Computed values

According to HSE12s, the neutral Ti_Nb defect in C1 Nb1 Sn1 Ti1 (P-3m1) (32-atom cell) has a density of states within about 0.4 eV of the Fermi level of 0.397 states/eV per atom. According to HSE12, the Cs1 F1 I1(110) surface (I4/mmm) (6.2 Å film) has a calculated band gap of 3.8 eV. At the DFT-r2SCAN level, the (010) surface of SnGe4C (Cm) (5.7 Å film) shows a density of states within about 0.2 eV of the Fermi level of 0.464 states/eV per atom. At the SevenNet-l3i5 (machine-learned potential) level, Y substituting for Sr in SrCaAg2 (P4/mmm) (1 in 8) shows a substitution energy of 0.2 eV. According to BLYP, the Nb1 Ru5 Ti4(110) surface (P4/mmm) (4.3 Å film) (remark: doubtful: it includes the strain energy of another functional's geometry) has a surface energy of 1.8 J/m2. According to r²SCAN+D4, a free-standing 2D crystal of S2 Sb1 (C2/m) (2 layers) has an electron affinity of 3.5 eV. At the DFT-HSE06 level, the Te_I defect (3-fold site) in Be1 I3 Rb1 (C2/m) (1 in 18) shows a calculated widest gap near the Fermi level of 2.737 eV, a calculated gap between filled and empty levels of 1.659 eV, a net spin moment of the cell of 1 μB and a largest spin moment on one atom of 0.380 μB. At the PET-OMat-S (machine-learned potential) level, the neutral Se_Sn defect in a sheet of Se6 Sn2 Te1 (27-atom cell, from the pure elements) shows a defect formation energy of 1.7 eV. According to DFT-HSE06, CuAgAl2S3Te (P1) has an energy of mixing from Cu2Al2S3Te and Ag2Al2S3Te in the C2 structure of 10.50 meV/atom. According to vdW-DF3-opt2, Al1 As8 In7 (R3m) has a calculated gap between filled and empty levels of 0.000 eV. According to HSE03, Hf2Pt9Sb (P4/mmm) has a density of states within about 0.4 eV of the Fermi level of 0.291 states/eV per atom. According to r²SCAN+SOC, the (11-20) surface of Y4PtZn2Al (R-3m) (7.5 Å film) has a density of states within about 0.2 eV of the Fermi level of 0.696 states/eV per atom.